First-principles data

At the DFT (r2SCAN) level, MgBiO3 (R-3) (+2% biaxial strain in the (10-10) plane) shows a lowest optical-branch frequency at the BZ center (negative for an imaginary mode) of 93.79 cm⁻¹. According to revTPSS, HfTi2NbN4 (P3m1, no. 156) has a volume per atom of 10.4 A^3/atom. According to DFT (r2SCAN), Zn3BN3 (P4/mmm, no. 123) has a ρ_calc of 5.699 g/cm3, an avg. NN distance r_NN of 1.739 angstrom, a unit-cell parameter a of 3.033 angstrom, a unit-cell edge length c of 7.886 angstrom and an average first-shell bond length around the Zn site of 2.171 angstrom. According to DFT-PBEsol, Mg4SnGeO8 (F-43m, no. 216) has a calculated band gap of 2.56 eV. At the hybrid DFT (HSE06) level, W6PbGe2P3 (Cmm2, no. 35) shows an average DOS within approximately ±0.4 eV of the Fermi level of 0.365 states/eV per atom and a highest Γ-point phonon frequency of the simulation cell of 408.1 cm⁻¹. At the DFT (LDA) level, Al2BP2As (P3m1, no. 156) ((0001) biaxial strain, ε = +0.5%) shows a total energy per atom referenced to zero strain of 0.547 meV/atom and an avg. in-plane stress (+ = tension) of 0.995 GPa. According to DFT (r2SCAN), TaMo2Mn (Immm, no. 71) has an average DOS within approximately ±0.2 eV of the Fermi level of 0.585 states/eV per atom and an average Fermi velocity of 5.938 10⁵ m/s. At the DFT-PBEsol level, Hg2Zn3Se4Te (R3m, no. 160) shows a lowest optical-branch frequency at the BZ center (negative for an imaginary mode) of 14.37 cm⁻¹. At the DFT-PBEsol level, Rh3Pt (Pm-3m, no. 221) shows a bulk resistivity at room temperature of 5.3 micro-ohm cm. At the PET-MAD-S 1.6 (machine-learned potential) level, Tl2SrSnTe4 (I-42m, no. 121) shows a formation energy per atom of -0.75 eV/atom. At the hybrid DFT (HSE06) level, FrLuO2 (P6_3/mmc, no. 194) shows a Θ_D (elastic) of 271.7 K. According to DFT (r2SCAN), Ag2Ni3In (R-3m, no. 166) has a volume per atom of 14.6 A^3/atom. At the DFT (r2SCAN) level, NaInSnF6 (P312, no. 149) ((0001) biaxial strain, ε = +0.5%) shows a volume per atom of 18.1 A^3/atom. According to DFT (r2SCAN), V2WMo (Fm-3m, no. 225) (under an applied pressure of 3 GPa) (remark: without LO-TO splitting) has a highest phonon wavenumber at q = 0 (without LO–TO splitting) of 299 cm⁻¹. At the PET-MAD-S 1.6 (machine-learned potential) level, Nb2Mo2CN3 (P3m1, no. 156) shows a formation energy per atom of -0.70 eV/atom. According to DFT (r2SCAN), AlGa2AsO7 (Cm) has an ε_s of 9.0. According to DFT (r2SCAN), CdTiBr6 (R-3) has a conduction-band effective mass of 1.28 m_0. According to DFT (r2SCAN), GaB4P4Sb (I-4, no. 82) has a formation energy per atom of -0.23 eV/atom. According to hybrid DFT (HSE06), MnGa (Cmcm, no. 63) has a volume per atom of 16.0 A^3/atom. According to vdW-DF-cx, VRu2Si (Fm-3m, no. 225) (remark: not the ground state) has a magnetic moment of 0.20 μ_B/atom. At the DFT (LDA) level, SnGe2SiTe8 (P-4, no. 81) (remark: doubtful: it includes the strain energy of another functional's geometry) shows a formation energy per atom of 0.03 eV/atom. At the DFT (r2SCAN) level, Mg2GaBiO6 (R3, no. 146) shows a lowest optical-branch frequency at the BZ center (negative for an imaginary mode) of 180.2 cm⁻¹. At the DFT-PBEsol level, iron monoaluminide (FeAl) (Cmcm, no. 63) shows a lowest optical-branch frequency at the BZ center (negative for an imaginary mode) of 138.2 cm⁻¹. According to LC-ωPBE, GaAl4BP6 (Cm, no. 8) has a calculated direct band gap of 6.514 eV.